formula & case & theory & remark & open-circuit longitudinal sound velocity along the c axis [km s⁻¹] \\
\hline
wurtzite ZnO with Be on 4.17% of the cation sites & stress-free, one quasi-random Zn46Be2O48 cell & LDA & not checked against measurements & 6.69 \\
wurtzite AlN with 16.7% La on the cation sublattice, the La atoms occupying only every other basal plane & stress-free, Al40La8N48 cell & GGA-PBEsol & - & 8.61 \\
wurtzite AlN with Cr on 16.7% of the cation sites & stress-free, one quasi-random Al40Cr8N48 cell & r²SCAN & the gap is narrow, which makes responses unsure & 9.35 \\
Ga-doped wurtzite AlN with Ga on 8.33% of cation sites & stress-free, one quasi-random Al44Ga4N48 cell & GGA-PBEsol & - & 10.47 \\
wurtzite AlN with 8.33% Zn and 4.17% V on the cation sublattice & stress-free, one quasi-random Al42Zn4V2N48 cell & GGA-PBEsol & - & 10.00 \\
wurtzite AlN with 8.33% Mg and 8.33% Ti on the cation sublattice & stress-free, one quasi-random Al40Mg4Ti4N48 cell & r2SCAN+rVV10 & - & 10.24 \\
wurtzite ZnO with 8.33% Li and 8.33% In on the cation sublattice & stress-free, one quasi-random Zn40Li4In4O48 cell & r²SCAN & not checked against measurements & 5.71 \\
Y-doped wurtzite Al0.75Sc0.25N with Y on 4.17% of cation sites & stress-free, one quasi-random Al34Sc12Y2N48 cell & HSE & - & 9.05 \\
Sc-doped wurtzite AlN with Sc on 41.7% of cation sites & (0001) film at +3% biaxial strain, one quasi-random Al28Sc20N48 cell & GGA-PBEsol & not checked against measurements & 7.52 \\
wurtzite ZnO with Li on 8.33% of the cation sites and compensating vacancies on 4.17% of the O sites & stress-free, one quasi-random Zn44Li4O46 cell & r²SCAN & not checked against measurements & 6.22 \\
wurtzite GaN with 8.33% Ca and 8.33% Ti on the cation sublattice & (0001) film at +2% biaxial strain, one quasi-random Ga40Ca4Ti4N48 cell & r2SCAN+rVV10 & not checked against measurements & 7.33 \\
wurtzite AlN with 12.5% Ga and 12.5% Y on the cation sublattice & stress-free, one quasi-random Al36Ga6Y6N48 cell & HSE & - & 9.15 \\